Calculated properties

## AgSb2AlS5 [P3m1]
r2SCAN+rVV10 results
mean atomic volume: 20.8 Å³ per atom

## YTlNi6O8 [Pm-3]
PBE+U results
mean atomic volume: 11.4 Å³ per atom

## rhombohedral AlBN2 [No. 160], at 2.5 GPa
DFT (PBEsol) results
mean atomic volume: 8.1 Å³ per atom

## rhombohedral Ag3Au3Sb2 [No. 160], at 4 GPa
DFT (PBEsol) results
DOS near EF (about ±0.2 eV): 0.405 states/eV per atom

## tetragonal MgSnO2 [No. 107]
DFT-LDA results
formation energy from the elements: -2.11 eV per atom

## cubic Ti4C3N [No. 221]
DFT (r2SCAN) results
DOS near EF (about ±0.2 eV): 0.202 states/eV per atom

## RbGaO2 [Fd-3m], +1% biaxial strain in the (001) plane
DFT-LDA results
computed band gap: 2.42 eV

## rhombohedral BiScO3 [No. 161], -1% (0001) biaxial strain
DFT (PBEsol) results
remark: doubtful
direction-averaged hole mass mh (harmonic mean): 1.804 m_0